{"compound": "double perovskite CoFeSr2O6", "space_group": "Fm-3m, no. 225", "method": "SCAN", "N(E) within ~0.2 eV of EF [states/eV per atom]": 0.434, "spin polarization near the Fermi level [%]": -68.09, "highest spin magnetic moment among all atomic sites [μ_B]": 3.038}
{"compound": "ordered Ga0.5Al0.5As0.5P0.5", "space_group": "Pm, no. 6", "system": "-4.5% uniaxial strain along [010], other dimensions held", "method": "DFT (PBE)", "hole effective mass (harmonic mean over directions) [m₀]": 0.236}
{"compound": "Ta2Ru3Al3", "space_group": "Pmmm", "method": "PET-OMat-S (machine-learned potential)", "lowest zone-centre optic mode frequency (negative when imaginary) [cm⁻¹]": 29.01}
{"compound": "Ni3PtSi4", "space_group": "Pm, no. 6", "method": "PW91", "N(E) within ~0.2 eV of EF [states/eV per atom]": 0.301}
{"compound": "ordered Sn0.1Si0.4Ge0.5", "space_group": "I-4, no. 82", "system": "-1.6% uniaxial strain along [001]", "method": "GFN1-xTB (tight binding)", "remark": "doubtful: the gap is so narrow that the bands may be inverted", "me* [m₀]": 0.33}
{"compound": "ordered Ga0.5Al0.5N", "space_group": "P3m1, no. 156", "system": "-3% biaxial strain in the (0001) plane", "method": "PET-MAD-S 1.6 (machine-learned potential)", "remark": "without LO-TO splitting", "maximum zone-center phonon frequency (no LO-TO splitting) [cm⁻¹]": 746}
{"compound": "GaAuSeTe", "space_group": "P4/mmm, no. 123", "method": "MACE-MPA-0 (machine-learned potential)", "C44 [GPa]": 18.58, "νH": 0.326, "polycrystalline longitudinal elastic wave velocity vl [km s⁻¹]": 3.455, "shear sound speed (polycrystalline) [km s⁻¹]": 1.755, "Debye temperature (elastic) [K]": 205.3}
{"compound": "AlIn6As4Sb3", "space_group": "Imm2, no. 44", "system": "+1% biaxial strain in the (001) plane, other dimensions held", "method": "DFT-LDA", "mean NN distance [Å]": 2.663, "minimum first-shell distance around In [Å]": 2.648, "longest In bond length in the first coordination shell [Å]": 2.781}